Crystal, Space group, Method, Bulk modulus [GPa]
trigonal Zn2SrAs2, P-3m1, r2SCAN, 62
tetragonal In2MgSiP4, I-42m, r2SCAN+rVV10, 75
NaSr2Ru2Si2, I4/mmm, r2SCAN, 33
tetragonal CdAs2, I4122, r2SCAN, 44